First-principles data

The (001) facet of gamma-stannous fluoride (No. 92) (12.4 Å thick film) was studied in PBEsol, where its calculated direct band gap equals 4.057 eV.
Within HSE06@PBE, Li3AuS2 (No. 72) is found to have a calculated direct band gap of 2.601 eV.
HfTiSe4 (I41/amd) was studied in GLLB-SC, where its calculated direct band gap equals 1.703 eV.
Within r²SCAN+rVV10, a sheet of Ti2N2ClBr (Pmm2) (1 layer) is found to have a calculated direct band gap of 0.892 eV.